Calculated properties

amorphous SiO2 with 4.1 OH/nm², reaction OH* + nPrCOOH → C4H7O2* + H2O (nPrCOOH = butanoic acid), 1.45 nm² supercell, gas pressure 10 Pa by transition-state theory on HSE06-D3(BJ)//r2SCAN+rVV10 (remark: r2SCAN+rVV10 missed its lab check on sticking probabilities; one patch of a glass that a learned potential made; the slab has a lower form) → Arrhenius activation energy of the reaction from the adsorbed state (250 °C) 1.06 eV, log10 of the rate constant of the reaction from the adsorbed state in s⁻¹ (250 °C) 2.4, log10 of the reverse rate constant in s⁻¹ (250 °C) 7.3, log10 of the reaction probability per collision (250 °C) -4.1